Simulation summary

Au8ZnAl2 (space group C2/m, no. 12) by DFT-r2SCAN → real relative permittivity (n² − k²) at 633 nm -19, dielectric loss factor ε″ at 633 nm wavelength 23
SrCa2GaO (space group P4/mmm, no. 123) by DFT-r2SCAN → real relative permittivity (n² − k²) at 633 nm 6.9, dielectric loss factor ε″ at 633 nm wavelength 8.0
La2MgPd4P3 (space group P-4m2, no. 115) by DFT-r2SCAN → real relative permittivity (n² − k²) at 633 nm 3.6, dielectric loss factor ε″ at 633 nm wavelength 14
Ni2In3 (space group P-3m1) by DFT-r2SCAN → real relative permittivity (n² − k²) at 633 nm 2.2, dielectric loss factor ε″ at 633 nm wavelength 21
Cu3GeSe2S2 (space group C2) by DFT-r2SCAN → real relative permittivity (n² − k²) at 633 nm 6.5, dielectric loss factor ε″ at 633 nm wavelength 4.5
Sr4CaGe3 (space group I4/mcm, no. 140) by DFT-r2SCAN → real relative permittivity (n² − k²) at 633 nm 15, dielectric loss factor ε″ at 633 nm wavelength 11
Ca2LaAg2 (space group P4/mbm, no. 127) by DFT-r2SCAN → real relative permittivity (n² − k²) at 633 nm -6.5, dielectric loss factor ε″ at 633 nm wavelength 14
Ni4AuGa3 (space group P4/mmm, no. 123) by DFT-r2SCAN → real relative permittivity (n² − k²) at 633 nm -4.2, dielectric loss factor ε″ at 633 nm wavelength 13
PtAsSe (space group P213, no. 198) by DFT-r2SCAN → real relative permittivity (n² − k²) at 633 nm 9.1, dielectric loss factor ε″ at 633 nm wavelength 9.2
BaCa2MgAg4 (space group R-3m, no. 166) by DFT-r2SCAN → real relative permittivity (n² − k²) at 633 nm -12, dielectric loss factor ε″ at 633 nm wavelength 15
SrNiAl4 (space group Cmcm, no. 63) by DFT-r2SCAN → real relative permittivity (n² − k²) at 633 nm -6.4, dielectric loss factor ε″ at 633 nm wavelength 23
Ba2Ga4Al (space group P21/m, no. 11) by DFT-r2SCAN → real relative permittivity (n² − k²) at 633 nm 1.5, dielectric loss factor ε″ at 633 nm wavelength 31